DFT results

crystal & symmetry & method & volume [Å³ per atom] \\
\hline
AgPt$_{2}$S$_{2}$Se & C2/m, No. 12 & r2SCAN+rVV10 & 19.0 \\